Computed values

Calculations on gaseous TiEtCl (name: chloro(ethyl)titanium) with ωB97X-D3(BJ) yield a ZPVE of 1.735 eV.

Calculations on Er-doped wurtzite AlN with Er on 33.3% of cation sites (cell and ions relaxed to zero stress, single Al$_{32}$Er$_{16}$N$_{48}$ SQS cell) with HSE (remark: the same calculation in r2SCAN+rVV10 missed its lab check) yield a k$_{t}$^2 of 14.2 %.

Calculations on the (001) surface of MoSi2 in I4/mmm (outer planes as cut: Si/Si/Mo/Si at depths of 0.0/1.3/2.6/3.9 Å, axes: 3.2 × 3.2 × 7.9 Å) with rev-vdW-DF2 (remark: not checked against measurements) yield an E$_{vac}$ − E$_{F}$ of 5.3 eV. In experiments on MoSi2 (I4/mmm), the work function is 4.73 eV.

Calculations on the band of the symmetric C-H stretch of CH2 bonded to C and N (one mode per cell) at the reacting site after the step Hf(NEtMe)4 → Hf(NEtMe)3* + NEtMe* on bare (0001)-oriented β-Si$_{3}$N$_{4}$ surface (1.5 nm² supercell) with rev-vdW-DF2 (remark: such values missed their lab check in r2SCAN+rVV10; the product may have lower forms) yield a harmonic vibrational wavenumber ν̃ of 2817 1/cm.

With r2SCAN+rVV10, we obtain for the reaction MoO2Cl2 → MoO2Cl* + Cl* at a full inhibitor layer of 3-hexyne (bound by hexyne → C6H9* + ½ H2; 3.0 per nm²) on clean (111) facet of Pt (1.67 nm² surface unit cell) (remark: an unconfirmed saddle) a Bader charge on the reacting Mo atom in the transition state of 2.17 e and a Bader charge on the reacting Cl atom in the transition state of -0.47 e.

With ωB97X-D3(BJ), we obtain for gaseous TiCp2Cl⁻ (triplet, anion of: chlorobis(cyclopentadienyl)titanium) a minimum center–ligand bond length r(Ti–C) of 2.364 angstrom, a longest Ti–C distance from the central atom to a ligand of 2.428 angstrom, a R_Ti–Cl of 2.504 angstrom, a ∠Cl–Ti–Cp of 109 deg and a Cnt–Ti–Cnt angle (Cnt = cyclopentadienyl centroid) of 142 deg.

With a collision-limit estimate on CCSD(T)//PBE0-D3(BJ), we obtain for the gas-phase reaction Co(MeCp)(CO)2 → Co(MeCp)(CO) + CO (remark: not checked against measurements; a large T1 diagnostic) a log10 of the upper limit to the high-pressure-limit rate constant (s⁻¹) at 200 °C of -1.2, a log10 of the upper limit to the high-pressure-limit rate constant (s⁻¹) at 300 °C of 2.3 and a log10 of the upper limit to the high-pressure-limit rate constant (s⁻¹) at 400 °C of 4.7.

Calculations on a Ga atom (bonded to 4 O; 3.47 Å from the defect) at interstitial H (charge -1; as a hydroxyl; nearest metals In at 2.6 Å, In at 2.6 Å, In at 2.7 Å, Ga at 2.8 Å and Ga at 2.9 Å) in a-InGaO (In:Ga = 3:1) with HSE06 on r2SCAN geometries (remark: such values missed their lab check; a learned potential made the glass; it may ionize in a larger cell; metals trap two of the electrons, and in HSE06 such forms are almost never as stable as charge +1) yield a ⁷¹Ga quadrupolar coupling constant C_Q of 20.3 MHz.

Calculations on N on the O site ($\mathrm{N_{O}}$) in magnesia (MgO) in Fm-3m (charge +2, spin 1/2, about C2v symmetry, nucleus: O with 6 Mg at 2.10 to 2.16 Å, 2.72 Å from the atom with the most spin, mean of 4 alike) with PBEsol on HSE06 geometries (remark: this charge is never the stable one; the sign means little, as η is near 1) yield a C$_{Q}$(¹⁷O) of 0.86 MHz.

Calculations on the vacancy–vacancy complex ($\mathrm{v_{O}}$–$\mathrm{v_{O}}$) in disilicon dinitride oxide (Si$_{2}$N$_{2}$O) in Cmc2$_{1}$ (charge -1, spin 1/2, about Cs symmetry, nucleus: N with 3 Si at 1.72 to 1.83 Å, 1.83 Å from the atom with the most spin, mean of 2 alike) with r2SCAN on HSE06 geometries yield a ¹⁴N quadrupole coupling constant e²qQ/h of -2.26 MHz and a Voronoi spin population of the atom of 0.025 electrons.

With HSE, we obtain for vanadium on the Be site in wurtzite beryllia a nearest-neighbor V-O distance (charge state 0) of 1.93 angstrom, an off-centre displacement of the V atom at charge 0 of 0.23 angstrom, a nearest-neighbor V-O distance (charge state -2) of 1.97 angstrom, an off-centre displacement of the V atom at charge -2 of 0.16 angstrom, a nearest-neighbor V-O distance (charge state -3) of 1.97 angstrom and an off-centre displacement of the V atom at charge -3 of 0.19 angstrom.

Calculations on V3B2 in P4/mbm with RPBE (remark: not checked against measurements) yield a combined area of the spin-up and spin-down Fermi surfaces of 22.3 Å⁻², an average carrier speed at the Fermi level of 4.31 ×10⁵ m/s and a Fermi-level DOS per atom of 0.346 states/(eV atom).

Calculations on the electron-impact fragmentation of SbO$_{2}$Br gas into the cation SbO$_{2}$⁺ and the atomic anion Br⁻ with B2GP-PLYP-D3(BJ)//ωB97X-D3(BJ) (remark: not checked against measurements; a ground state's spin is unsure) yield a thermochemical threshold E$_{th}$(0 K) of 9.16 eV.

With HSE06 on r2SCAN geometries, we obtain for a Ga atom (bonded to 4 O; 2.38 Å from the defect) at an O vacancy (charge 0; the missing O was bonded to 3 Ga; nearest metals Ga at 1.6 Å, Ga at 1.6 Å, Ga at 2.4 Å, Ga at 3.2 Å and Zn at 3.4 Å) in amorphous multicomponent oxide with In, Ga and Zn cations in a mole ratio of 1:2:1 (remark: such values missed their lab check; a learned potential made the glass) a ⁷¹Ga quadrupolar coupling constant C_Q of 22.2 MHz.

Calculations on TS2 for cleavage of the Si–O bond of the SiO$_{2}$ model cluster Si(OSiH$_{3}$)(OH)F-OSiH$_{3}$ by HF in water (3 further explicit waters, etchant at 1 mol/L, associative path; at this point: H transfer) with B3LYP-D4/C-PCM yield a Si–O distance to the leaving group of 1.816 angstrom and an imaginary frequency (absolute value) of 503 1/cm.

With r2SCAN+rVV10//rev-vdW-DF2, we obtain for the splitting of surface-bound SiH into hydrogen and silicon adatoms on the (0001) face of ruthenium precovered with 11.8 fluorine atoms per square nanometer (1.02 nm² surface supercell) (remark: not checked against measurements; an adsorbed state may be short-lived) a surface reaction energy ΔE, each adsorbate in its own cell of 0.68 eV.

Calculations on interstitial H near the SiO$_{2}$/GaN(1-100) interface (5.7 Å into the GaN from interface 1, bonded to 1 Ga + 1 N at charge +1, bonded to 3 Ga at charge -1, Fermi level at the VBM of GaN, against H2 molecules) with r²SCAN (remark: one site in one model; not checked against measurements) yield a formation energy of the defect with charge q = +1 of -0.07 eV and a formation energy of the defect with charge q = -1 of 4.27 eV.

With r2SCAN ΔSCF, we obtain for the F–F complex ($\mathrm{F_{i}}$–$\mathrm{F_{C}}$) in 4H-silicon carbide (4H polytype, charge 0, on the C site with 4 Si at 1.89 Å, atom: F with 2 Si at 1.76 to 1.82 Å and 1 F at 2.04 Å, part of the defect) (remark: such values missed their lab check, which had only other elements) an initial-state component of the F 1s XPS chemical shift, referenced to fluorine substituting for carbon in the +1 charge state of -1.05 eV.

Calculations on the Rh(PF$_{3}$)$_{2}$ + AlH$_{3}$Cl → RhH(PF$_{3}$)$_{2}$ + AlH$_{2}$Cl reaction with all species adsorbed on Al/Rh-terminated RhAl(110) with RPBE//rev-vdW-DF2 (remark: this method puts whole depositions too far uphill) yield a surface reaction energy ΔE, each adsorbate in its own cell of -0.36 eV.

With PBE0-D3(BJ)//ωB97X-D3(BJ), we obtain for the gas-phase dissociative ionization e⁻ + Rh(EtCp)2 → Rh(EtCp)⁺ + EtCp + 2 e⁻ (remark: not checked against measurements) a thermochemical threshold E$_{th}$(0 K) of 10.02 eV.

With LAK ΔSCF on r2SCAN geometries, we obtain for a Ga atom (neighbours O at 1.81, 1.84, 1.86 and 1.87 Å; nearest metal Zn at 3.00 Å; 3.27 Å from the defect) at interstitial H (charge +1; as a hydroxyl; nearest metals In at 2.5 Å, Zn at 2.5 Å, Zn at 2.5 Å, Ga at 2.7 Å and Ga at 3.0 Å) in amorphous multicomponent oxide with In, Ga and Zn cations in a mole ratio of 3:1:2 (remark: not checked against measurements; a learned potential made the glass; without the cell's charged background, about 0.2 eV higher per unit of positive charge) a Ga 2p chemical shift in binding energy, referenced to the average of all Ga sites in the defect-free film of -0.30 eV.

With r²SCAN, we obtain for heavily germanium-doped 3C-SiC (F-43m, doping concentration 3.0×10²¹ cm⁻³, 6.25% C-site substitution) (periodic doping, neutral charge state, lattice vectors held at pristine r2SCAN values, -43m symmetry at the dopant) (remark: not checked against measurements) a mean nearest-neighbour distance of germanium of 2.155 angstrom, a Ge off-center displacement of 0.00 angstrom and a ⟨d$_{NN}$⟩ of the replaced atom in the pure host of 1.887 angstrom.

With r2SCAN+rVV10, we obtain for polar o-HfO$_{2}$ with 6.25% of the cations replaced by Ti ((111) layer biaxially strained by -1%, one Hf$_{30}$Ti$_{2}$O$_{64}$ quasirandom cell, no configurational averaging) a Q$_{Bader}$(Ti), mean of 2.36 e, a Q$_{Bader}$(Hf), mean of 2.73 e and a Q$_{Bader}$(O), mean of -1.35 e.

Calculations on one NO molecule in Si$_{44}$N$_{62}$H$_{26}$ model of a-SiN:H with 20% hydrogen content (deepest energy well in a single cell, centered 2.2 Å from the closest atom of the undisturbed matrix, with a closest contact of 2.25 Å between N and H) with r2SCAN+rVV10 (remark: not checked against measurements; the glass is a bond-switching model; the search can miss sites where the gas takes an electron or reacts) yield a solution energy E$_{sol}$ (gas-phase reference, negative = bound) of -0.17 eV and a vibrational zero-point contribution to the solution energy E$_{sol}$ of 0.03 eV.